DFT results

r²SCAN predicts that a Ga atom (bonded to 5 O; 3.18 Å from the defect) at an O vacancy (charge +2; the missing O was bonded to 2 In and 1 Ga; nearest metals In at 2.2 Å, In at 2.2 Å, Ga at 2.9 Å, In at 3.1 Å and Ga at 3.2 Å) in a-InGaO (In:Ga = 2:1) (remark: not checked against measurements; a learned potential made the glass; without the cell's charged background, about 0.2 eV higher per unit of positive charge; with the core hole its sign may differ) has an initial-state contribution to the Ga 1s binding energy shift from the average over Ga atoms in the defect-free film of 0.35 eV and a Ga 1s binding energy shift in the initial-state approximation, relative to the same atom without the defect of 0.08 eV. RPBE gives isolated Ni(ads) at step B (triangular microfacet) of Ag(111) (remark: the same calculation in r2SCAN+rVV10 missed its lab check on barriers) an upper-terrace surface diffusion activation energy, hop mechanism of 0.048 eV, a diffusion barrier for hopping along the lower step edge of 0.281 eV, a downhill hopping barrier across the step, from the upper edge of 0.424 eV, an Ehrlich–Schwoebel barrier for hopping (step-descent saddle energy minus terrace saddle energy) of 0.348 eV, an E_ex for descent of the step (from the upper edge) of 0.043 eV and an additional step-edge barrier for exchange descent, taken as descent saddle energy minus terrace saddle energy of -0.032 eV. r²SCAN gives Mg on the Ti site at the (131) twin boundary in C54 TiSi2 (one solute atom per 0.73 nm², substituted for Ti lying 1.0 Å from the boundary plane, a and c taken as the shortest and longest axes) (remark: not checked against measurements) an energy of the segregated solute minus that of the solute on a substitutional site in bulk TiSi2 of -0.32 eV. HSE gives Ge dangling bond with three Ge back-bonds in the presence of added OH, near the SiO2/Ge(001) interface (1.0 Å from interface 2 on the Ge side) (remark: one site in one model; its depth differs with its charge) a net spin magnetic moment in charge state 0 of 0.00 μ_B. HSE06 ΔSCF on r²SCAN+rVV10 geometries predicts that a surface Zr atom (bonded to 7 O, and to O of the adsorbate; 1.2 Å below the adsorbate-free surface's top heavy atom) beside intact adsorbed RuCpEt(CO)2 on monoclinic ZrO2(-111) hydroxylated to 4.5 bridged OH groups/nm² (surface concentration Γ = 0.75 nm⁻²) (remark: its lab check passed, but had no case like this; less sure for a transition metal in a compound) has a Zr 3d5/2 binding energy shift relative to the substrate peak of 0.55 eV. r²SCAN gives a free-standing 0.78 nm thick (10-11) film of TaSi2 (space group P6222) (20 atomic layers, both faces Si-terminated and cut 0.67 Å above the next Si layer, 300 K, current along [1-210], by projection on atomic spheres) a ballistic conductance projected onto layer 19 from the top (Si), normalised to the total of 2.8 % and a ballistic conductance projected onto layer 20 from the top (Si), normalised to the total of 1.7 %. r²SCAN+rVV10 predicts that the band of the In-Cl stretch of Cl bonded to In (one mode per cell) at the reacting site after the step MoO2Cl2 → MoO2Cl* + Cl* on bare InP(110) (1.5 nm² cell) (remark: the product may have lower forms) has a ν̃_harm of 327 1/cm. RPBE//r²SCAN+rVV10 gives the etch step (*Si)2(*SiH)SiF + HF(g) → (*Si)(*SiH)SiF2 + *SiH (HF breaking the Si-Si back bond; doped with P; P in place of a subsurface Si, two bonds from the site) on Si(100)-(2×1), with one H on each dimer atom (1.18 nm² cell) (remark: not checked against measurements; a state is metallic, and so sensitive to the k-mesh) an E_ads of the reactant (negative if bound) of -0.05 eV and a reaction energy ΔE at the best site identified (product minus isolated reactants) of -0.36 eV. HSE gives Fe on Be's site in wurtzite BeO (space group P63mc) (remark: this method missed its lab check on levels) a ZPL (e⁻ capture at q = +1) of 6.17 eV, a Franck–Condon shift for electron capture at charge +1 of 1.07 eV, a mean phonon energy of the q → q − 1 electron-capture transition with q = +1 of 113 meV, a S (Huang–Rhys, lower bound) for e⁻ capture at q = +1 of 9.5, a classical activation energy for non-radiative electron capture by a centre of charge +1 of 6.05 eV and an E_em (radiative e⁻ capture, initial charge +1) of 5.09 eV. GGA-PBEsol gives the band of the antisymmetric deformation of CH3 bonded to three Ru (2 modes per cell) at the reacting site before the step Me* → CH2* + H* (earlier: Me is adsorbed alone) on pristine Ru(0001) (1.0 nm² surface cell) (remark: not checked against measurements) an integrated IR absorption intensity per cell, polarised along the surface normal of 0.0 km/mol. PBEsol on HSE06 geometries gives a pair made of a Ga-on-As antisite and Si at the As position (Ga(As)–Si(As)) in zinc-blende gallium arsenide (space group F-43m) (charge +1, spin 1, about Cs symmetry, nucleus: As with 4 Ga at 2.42 to 2.47 Å, 4.03 Å from the atom with the most spin, mean of 2 alike) (remark: the ground state is unsure; a mean over unlike nuclei or directions; not a gapped ground state in this method; the sign means little, as η is near 1) a ⁷⁵As nuclear quadrupole coupling constant of -23.5 MHz. r²SCAN+rVV10 predicts that the etch step (*NH)(*O)SiF2 + HF(g) → (*NH)SiF3 + *OH (HF breaking the Si-O back bond, with a neighbouring group of the surface as the proton's relay; once the site has reacted with 1 HF) on a-Si2N2O with coverages of 1.7 nm⁻² for NH2, 3.4 nm⁻² for OH and 3.4 nm⁻² for NH (at the Si (initially F 1.58/1.60 Å, O 1.62 Å, N 1.68 Å) where the 1.62 Å bond breaks, 1.18 nm² cell area) (remark: its edge-sharing tetrahedra may be unusually reactive; one patch of a glass that a learned potential made; one site of one small amorphous model; the surface is metastable, as it has a lower form) has an out-of-plane dipole change per cell with the reaction products still adsorbed (relative to the surface before reaction, positive outwards) of 0.05 e Å. RPBE predicts that Al3Sc (space group Pm-3m) (L12 structure, under a constant hydrostatic pressure of 8 GPa, in tension along [100], other stresses relaxed, stress and strain counted from the hydrostatic state) (remark: past the first instability in r2SCAN) has a true stress in tension at 32.5% strain of 23.4 GPa, a true stress in tension at 35% strain of 23.3 GPa, a true stress in tension at 37.5% strain of 23.4 GPa, a true stress in tension at 40% strain of 23.6 GPa, a true stress in tension at 42.5% strain of 23.8 GPa and a true stress in tension at 45% strain of 23.9 GPa. HSE06 on r²SCAN+rVV10 geometries gives zb-AlN:Be,Sn with Be on 25% and Sn on 25% of cation sites (no applied stress, one SQS realization with cell contents Al24Be12Sn12N48) (remark: this method missed its lab check) a theoretical energy band gap (counting any defect levels) of 2.83 eV. r²SCAN gives a Ga atom (neighbours O at 1.79, 1.82 and 1.91 Å; nearest metal Ga at 2.91 Å; 1.79 Å from the defect) with the most spin in its sphere at an O vacancy (charge +1; the missing O was bonded to 3 Ga; nearest metals Ga at 1.6 Å, Ga at 1.8 Å, Ga at 2.1 Å, In at 3.1 Å and Ga at 3.6 Å) in a-InGaO (In:Ga = 1:2) (remark: not checked against measurements; a learned potential made the glass; it may ionize in a larger cell; this method's Ga and In couplings were 30 to 70% too small in two measured radicals; the isotropic part lacks core polarization; this form is never the stable one in HSE06) an A_iso(⁶⁹Ga) of 799 MHz, a ⁶⁹Ga principal hyperfine coupling (smallest in magnitude) of 757 MHz, a principal value of A(⁶⁹Ga) with the second-largest magnitude of 759 MHz and a largest-magnitude principal component of the gallium-69 hyperfine interaction of 881 MHz. r²SCAN gives ZrO2:(Mg,Nb) in the polar Pca2₁ phase, on 3.12% and 6.25% of cation sites respectively (fully relaxed at zero stress, one Zr29Nb2MgO64 special quasirandom structure, uniform switching path that exchanges the polar and spacer layers) (remark: not checked against measurements) an energy of the switched state relative to the initial state, with the dopant sites unchanged of -2.1 meV per formula unit and a spontaneous polarisation along c, taken as half the switched charge of 51.0 μC/cm². r²SCAN+rVV10 gives the N adatom on single-layer 1T-PtS2 a nearest-neighbor S distance at the saddle point of the minimum-barrier hop of 1.62 Å, a vertical distance above the clean surface's outermost atom at the saddle of the minimum-barrier hop of 1.14 Å, a Bader charge at the transition state of the lowest-barrier hop of -0.92 e and an absolute value of the Hirshfeld-projected spin moment on the adatom, easiest-hop TS of 0.26 μ_B. r²SCAN on HSE06 geometries gives Sr at the Al position (Sr(Al)) in wurtzite aluminum nitride (+2 charge state, S = 3/2, symmetry close to Cs) (remark: the ground state is unsure) a summed spin population Σρ(Al) of -0.01 electrons, a summed spin population Σρ(N) of 2.87 electrons and a summed spin population Σρ(Sr) of 0.15 electrons. harmonic transition-state theory on optB88-vdW//rev-vdW-DF2 gives the reaction Pt(CH3)2(CO)2* → Pt(CH3)2(CO)* + CO* on Si-terminated PtSi(011) (axes b < a < c) precovered with 5.7 Cl per nm² (1.58 nm² cell) (remark: the same calculation in rev-vdW-DF2 missed its lab check on clean surfaces' barriers; may be too fast, as any rise to the separated fragments isn't counted) a log10 of the reactive uptake coefficient at 300 °C, excluding site blocking by the layer of -9.5. r²SCAN+rVV10 predicts that the band of the C-H stretch of CH3 bonded to N (the higher in wavenumber of 2 such; one mode per cell) at the reacting site after the step Hf(NEtMe)4 → Hf(NEtMe)3* + NEtMe* on bare Ge(100), with buckled dimers (p(2×2)) (1.3 nm² cell) (remark: not checked against measurements; the product may have lower forms) has an integrated IR absorption intensity per cell, polarised along the surface normal of 2.2 km/mol. RPBE//rev-vdW-DF2 predicts that the decomposition of chemisorbed or physisorbed AlH(CH3)Cl to surface-bound Al(CH3)Cl and H on Al/Ru-terminated RuAl(110) has a reaction barrier measured from the adsorbed reactant of 0.03 eV and a transition-state energy relative to the gas-phase reactant of -2.08 eV. ωB97M-V/SMD//B3LYP-D4 with 12 explicit outer waters gives the monocation [Y(C2H6O7P2)(H2O)6]⁺ in water solution (square antiprismatic, singlet, ligand bound by 2 phosphoryl O, protonated at alcohol O and phosphoryl O ×2; ligand, in any protonation state: 1-hydroxyethane-1,1-diphosphonate) a total outer-water charge (IAO) of 0.33 e. ωB97M-V//ωB97X-D3(BJ) predicts that the reactant complex of the gas-phase insertion MoCp2Cl2 + SiCl2 → Mo(SiCl3)Cp2Cl (singlet) (remark: not checked against measurements) has a H − H(separated reactants) at 298 K of -86.6 kJ mol⁻¹. r²SCAN ΔSCF on r²SCAN+rVV10 geometries gives a surface Ir atom (bonded to 9 Ir, and to Cl of the adsorbate; 1.2 Å below the adsorbate-free surface's top heavy atom) beside intact adsorbed AlMeCl2 on Ir(111), with a quarter layer of O in fcc hollows (2×2) (coverage 0.98 per nm²) (remark: its lab check passed, but had no case like this; at best metastable, as a reacted form is lower) an Ir 4f7/2 core-level binding energy (CLBE, Fermi-level reference, aligned to one measured peak) of 60.44 eV, an Ir 4f7/2 binding energy shift relative to the substrate peak of -0.37 eV, an Ir 4f7/2 core-level shift excluding final-state screening, relative to the same line of the substrate of -0.42 eV and an Ir 4f7/2 core-level shift from the substrate line (final-state part only) of 0.05 eV. r²SCAN on r²SCAN+rVV10 geometries gives reacted HNMe2 (turned into C2H8N (with H from the slab, with no bond to the surface)) on cubic (zinc-blende) ZnS(110) with a 1:1 H2S:top-layer Zn ratio, one third of the H2S split to SH + H (surface concentration Γ = 0.82 nm⁻²) (remark: the surface is metastable, as it has a lower form; other products may be lower) an E_vac(with adsorbate) − E_vac(without adsorbate) of -0.58 eV. r²SCAN predicts that the Hf interstitial (Hf(i)) in cubic yttria (in the lowest-energy configuration along its migration path) (remark: not checked against measurements) has a minimum eigenvalue of the elastic dipole tensor P(q = +2), electron chemical potential at the VBM (positive for a defect that expands the host) of 10.5 eV, a middle of the three eigenvalues of the elastic dipole P, charge state q = +2, Fermi level pinned at the VBM, P > 0 for expansion of 10.5 eV and a largest elastic dipole eigenvalue at charge +2, Fermi energy at the valence-band maximum (positive if the lattice expands) of 17.1 eV. r²SCAN on r²SCAN+rVV10 geometries predicts that a surface Ti atom (bonded to 3 N, and to 2 F of the adsorbate; 0.9 Å above the adsorbate-free surface's top heavy atom) beside reacted SF6 (split into F4S (with no bond to the surface) and 2 × F (on Ti)) on TiN(111) with NH adsorbed at 100% of the lattice positions that the next N atoms would occupy (surface concentration Γ = 1.08 nm⁻²) (remark: an idealized termination; other products may be lower) has a ground-state Bader charge of Ti of 2.23 e and a Bader charge of Ti with the core hole (hole charge included) of 1.90 e. r²SCAN on r²SCAN+rVV10 geometries gives a Si atom (in Cl3Si; bonded to 3 Cl, and to Mg of the surface) of the adsorbed product of the step Si2Cl6 → SiCl3* + SiCl3* (SiCl3 = trichlorosilyl) on clean MgO(100) slab (surface concentration Γ = 0.71 nm⁻²) (remark: the product may have lower forms) a ground-state Bader charge of Si of 1.48 e, a Bader charge of Si with the core hole (hole charge included) of 1.22 e and an adsorbate's uptake of Bader electrons in response to core ionisation (overstates the charge transfer) of 0.17. LAK on r²SCAN geometries predicts that an In atom (neighbours O at 2.06, 2.11, 2.19 and 2.33 Å; nearest metal In at 3.26 Å; 1.96 Å from the defect) with the most spin in its sphere at an O vacancy with one H 3.3 Å away (charge 0; as H on metal; the missing O was bonded to 1 In and 2 Zn; the metals nearest to the vacant site are In at 2.0 Å, In at 2.0 Å, In at 2.6 Å, In at 2.7 Å and In at 3.8 Å) in a-InZnO (In:Zn = 2:1) (remark: a learned potential made the glass; it may ionize in a larger cell; this form is never the stable one in HSE06) has an integrated s spin density within the atom's PAW sphere of 0.062 electrons, an α minus β p-electron population in the atom's PAW sphere of 0.062 electrons and a n_d↑ − n_d↓ in the atom's PAW sphere of 0.006 electrons. HISS predicts that Al on Si's site with added H near the interface of nitrided SiO2 on the polar faces of 4H-SiC (depth 0.5 Å into 4H-SiC measured from interface 1, the (0001) Si face of 4H-SiC facing nitrided SiO2) (remark: one site in one model; its depth differs with its charge; the same calculation in HSE06 missed its lab check) has an E(0/-2) − E_V in terms of the 4H-SiC valence band edge of 2.69 eV. optB88-vdW//rev-vdW-DF2 gives *CH2CCH → *CH2C + *CH on the Al-terminated (10-11) facet of Ni2Al3 (remark: the same calculation in rev-vdW-DF2 missed its lab check; a much lower path may exist) a reaction barrier measured from the adsorbed reactant of 2.00 eV. r²SCAN predicts that a Zn atom (bonded to 4 O; 3.52 Å from the defect) at an O vacancy holding two H (charge +2; as one H on metal and a hydroxyl; the missing O was bonded to 1 In, 1 Ga and 2 Zn; nearest metals Zn at 2.0 Å, Zn at 2.0 Å, In at 2.2 Å, Ga at 2.4 Å and Zn at 3.4 Å) in amorphous In-Ga-Zn oxide (In:Ga:Zn = 1:1:2) (remark: such values missed their lab check; a learned potential made the glass) has a ⁶⁷Zn C_Q of 18.3 MHz and an EFG asymmetry parameter η of 0.34.